With vdW-DF-cx, we obtain for monoclinic hafnia (space group P2_1/c, monoclinic) (uniaxial [010] strain of +1.5%) a calculated band gap of 3.90 eV. Experimentally, unstrained HfO2 (monoclinic, P21/c) has a band gap of 5.7 eV.

Calculations on Hf2ZrWC4 (space group C2/m) with DFT (PBEsol) yield a calculated band gap of 0.00 eV.

With WC, we obtain for cubic BTO (space group Pm-3m, cubic) a calculated band gap of 1.73 eV. Experimentally, BaTiO3 (Pm-3m) has a band gap of 3.41 eV (thermal gap from high-temperature equilibrium conductivity (above 600 C), conductivity minimum vs PO2).

With DFT-LDA, we obtain for monoclinic ordered W0.25Mo0.75Te2 (space group Pm, monoclinic) (-2% (001) biaxial strain) a calculated band gap of 0.00 eV.